Computed values

Compound, Space group, experimental value, Method, Shear modulus [GPa], Young's modulus [GPa]
β-LuAlB4, -, -, DFT (PBE), 151, 355
Sc4In2TeO12, P1, -, DFT (r2SCAN), 76, 200
MgAu2In, Fm-3m, -, DFT (PBE), 15, 41
V2Ni3, Immm, -, DFT (r2SCAN), 94, 247
LuAsTe, Pnma, -, DFT (r2SCAN), 48, 117
CaPbTeO6, P4_2nm, -, r2SCAN+rVV10, 50, 133
CsAgBr2, P3_221, -, r2SCAN+rVV10, 2.7, 7.6
inverse perovskite lithium barium fluoride, -, "shear modulus 45.78 GPa (cubic, 293 K, Hill average of single-crystal elastic constants, ultrasonic pulse)", DFT (r2SCAN), 49.2, 123